DFT results

Within r2SCAN+rVV10 shifted to the HSE06 gap, Ac1 Pu2 Rb3 Te6 [C2/m] is found to have a refractive index at 589 nm approximately along c* of 2.31, a n(589 nm) at 4° from the a axis of 2.61 and a real part of the refractive index for E ∥ b at 589 nm of 2.64.

CsAgPaS3 [Cmcm] was studied in r2SCAN+rVV10, where its Cs-site V_zz equals 6.98 ×10²¹ V/m², its asymmetry parameter η of the Cs EFG tensor equals 0.10, its Cs NQCC (absolute value) equals 0.579 MHz, its max. NQR freq. (Cs) equals 0.124 MHz, its Ag-site V_zz equals -3.99 ×10²¹ V/m² and its asymmetry parameter η of the Ag EFG tensor equals 0.44.

In2 La1 Pd4 Sn1 [R-3m] was studied in r2SCAN, where its computed E_g (with SOC) equals 0.00 eV.

Cu1 Ga1 Mg2 [Cmcm] was studied in r2SCAN, where its bare intraband plasma frequency ħω_p equals 5.79 eV, its minimum unscreened ħω_p over polarizations equals 3.43 eV, its lowest bulk plasmon energy equals 13.07 eV, its LSPR quality factor −ε′/ε″ (λ = 633 nm) equals 0.52, its solar-weighted absorptance of an optically thick sample equals 27 % and its T_lum (film thickness 10 nm) equals 17 %.